At the HSE06 on r2SCAN geometries level, a Zn atom (bonded to 4 O; 3.69 Å from the defect) at an O vacancy (charge +2; the missing O was bonded to 1 Ga and 2 Zn; nearest metals Zn at 1.9 Å, Ga at 2.1 Å, Zn at 2.6 Å, Zn at 2.8 Å and Zn at 3.3 Å) in amorphous form of InGaZnO4 (remark: such values missed their lab check; a learned potential made the glass) shows a ⁶⁷Zn quadrupolar coupling constant C_Q of 36.8 MHz.